Calculated properties

SrPtZn (P-6m2), (11-20) surface, 6.5 Å film
functional: r2SCAN
E_vac − E_F: 3.3 eV